Simulation summary

We ran HSE06 + spin-orbit coupling on conduction electrons in CaTi2SnO6 (No. 38) and found that its thermopower S with 1e+18 carriers/cm³ at 600 K is -684 μV K⁻¹, its thermopower S with 1e+19 carriers/cm³ at 600 K is -486 μV K⁻¹, its thermopower S with 1e+20 carriers/cm³ at 600 K is -288 μV K⁻¹ and its thermopower S with 1e+21 carriers/cm³ at 600 K is -99 μV K⁻¹. We ran HSE06 + spin-orbit coupling on electrons in AgBiIn4S8 (R3m) and found that its thermopower S with 1e+18 carriers/cm³ at 900 K is -295 μV K⁻¹, its thermopower S with 1e+19 carriers/cm³ at 900 K is -230 μV K⁻¹ and its thermopower S with 1e+20 carriers/cm³ at 900 K is -83 μV K⁻¹. We ran HSE06 + spin-orbit coupling on Cu2HgSiSe4 (No. 31) and found that its undoped electrical conductivity over relaxation time along the a axis at 600 K is 0.00023 ×10¹⁸ per Ω m s, its undoped electrical conductivity over relaxation time along the a axis at 900 K is 0.012 ×10¹⁸ per Ω m s, its intrinsic b-axis conductivity normalised by the relaxation time τ at 600 K is 0.00017 ×10¹⁸ per Ω m s, its intrinsic b-axis conductivity normalised by the relaxation time τ at 900 K is 0.0083 ×10¹⁸ per Ω m s, its σcc/τ at zero doping and T = 600 K is 0.00020 ×10¹⁸ per Ω m s and its σcc/τ at zero doping and T = 900 K is 0.010 ×10¹⁸ per Ω m s. When positive charge carriers (holes) in Ag3BO3 (No. 167) is calculated with r2SCAN + spin-orbit coupling (remark: The undoped crystal's own electrons and holes change the coefficient by 10 μV/K or more up to 10¹⁸ per cm³ at 900 K, and the second set's often at heavier doping and lower temperature too. Those values hang on the gap, and on giving electrons and holes the same relaxation time. r2SCAN usually makes a gap too narrow. HSE06 gives these bands a gap of 2.20 eV), the thermopower S with 1e+18 carriers/cm³ at 300 K is 724 μV K⁻¹, the thermopower S with 1e+19 carriers/cm³ at 300 K is 526 μV K⁻¹, the thermopower S with 1e+20 carriers/cm³ at 300 K is 327 μV K⁻¹ and the thermopower S with 1e+21 carriers/cm³ at 300 K is 125 μV K⁻¹.